{"compound": "NbVCP", "space_group": "P6_3mc", "method": "r²SCAN", "⟨q_Bader⟩(Nb) [e]": 1.54, "⟨q_Bader⟩(V) [e]": 1.40, "⟨q_Bader⟩(C) [e]": -1.78, "⟨q_Bader⟩(P) [e]": -1.16}